First-principles data

Formula, Symmetry, Theory, Result
Tl₂CoNp₃O₁₂, P1̄, r²SCAN+U, 6s-projected electron count per Tl site in the occupied bands 1.9; Tl 6s-band center vs. VBM (occupied states) -3.16 eV; 6p-projected electron count per Tl site in the occupied bands 0.4; Tl 6p-band center vs. VBM (occupied states) -2.65 eV; 3d-projected electron count per Co site in the occupied bands 6.7; Co 3d-band center vs. VBM (occupied states) -4.73 eV
K5Np3O12, P-62m, r²SCAN+U, 3p-projected electron count per K site in the occupied bands 6.0; centroid of the occupied K 3p PDOS (E_F = 0) -12.03 eV; 6d-projected electron count per Np site in the occupied bands 1.7; centroid of the occupied Np 6d PDOS (E_F = 0) -3.55 eV; 5f-projected electron count per Np site in the occupied bands 3.6; centroid of the occupied Np 5f PDOS (E_F = 0) -1.89 eV
C16H22N2, P-1, r²SCAN+rVV10, 2p-projected electron count per C site in the occupied bands 2.9; C 2p-band center vs. VBM (occupied states) -5.20 eV; 1s-projected electron count per H site in the occupied bands 0.7; H 1s-band center vs. VBM (occupied states) -5.89 eV; 2p-projected electron count per N site in the occupied bands 3.9; N 2p-band center vs. VBM (occupied states) -5.51 eV
LiBa₃SbO₆, R3̄c, r2SCAN, 5p-projected electron count per Ba site in the occupied bands 5.9; Ba 5p-band center vs. VBM (occupied states) -10.58 eV; 5s-projected electron count per Sb site in the occupied bands 0.7; Sb 5s-band center vs. VBM (occupied states) -6.75 eV; 5p-projected electron count per Sb site in the occupied bands 1.1; Sb 5p-band center vs. VBM (occupied states) -3.53 eV
Y₄Ni₂Ga₅, P2/m, r2SCAN, 4p-projected electron count per Ga site in the occupied bands 2.2; centroid of the occupied Ga 4p PDOS (E_F = 0) -2.43 eV
Ga3O3(PO4), R3m, r2SCAN, 4s-projected electron count per Ga site in the occupied bands 0.5; Ga 4s-band center vs. VBM (occupied states) -5.77 eV; 4p-projected electron count per Ga site in the occupied bands 0.7; Ga 4p-band center vs. VBM (occupied states) -3.63 eV; 3p-projected electron count per P site in the occupied bands 1.0; P 3p-band center vs. VBM (occupied states) -5.12 eV
LuCdSn, I4/mmm, r2SCAN, 5d-projected electron count per Lu site in the occupied bands 2.4; centroid of the occupied Lu 5d PDOS (E_F = 0) -2.22 eV; 4f-projected electron count per Lu site in the occupied bands 14; centroid of the occupied Lu 4f PDOS (E_F = 0) -5.38 eV; 4d-projected electron count per Cd site in the occupied bands 9.9; centroid of the occupied Cd 4d PDOS (E_F = 0) -9.38 eV
B-type Tm₂O₃, -, r2SCAN, 5d-projected electron count per Tm site in the occupied bands 1.2; Tm 5d-band center vs. VBM (occupied states) -2.30 eV; 2p-projected electron count per O site in the occupied bands 4.9; O 2p-band center vs. VBM (occupied states) -1.66 eV
ordered RhSn₀.₅Si₀.₅, P2₁/c, r2SCAN, 3p-projected electron count per Si site in the occupied bands 2.6; centroid of the occupied Si 3p PDOS (E_F = 0) -3.94 eV
RbY5Se8, C2/m, r²SCAN+rVV10, 4p-projected electron count per Rb site in the occupied bands 6.0; Rb 4p-band center vs. VBM (occupied states) -10.73 eV; 4d-projected electron count per Y site in the occupied bands 1.8; 4p-projected electron count per Se site in the occupied bands 4.8; Se 4p-band center vs. VBM (occupied states) -1.63 eV
Na₃Ca₂TcO₆, C2/m, r2SCAN, 4d-projected electron count per Tc site in the occupied bands 4.6; Tc 4d-band center vs. VBM (occupied states) -4.21 eV; 2p-projected electron count per O site in the occupied bands 5.2; O 2p-band center vs. VBM (occupied states) -3.13 eV
Ca₂Ag₂Au, C2/m, r2SCAN, 4d-projected electron count per Ag site in the occupied bands 9.9; centroid of the occupied Ag 4d PDOS (E_F = 0) -5.00 eV; 5d-projected electron count per Au site in the occupied bands 9.8; centroid of the occupied Au 5d PDOS (E_F = 0) -4.78 eV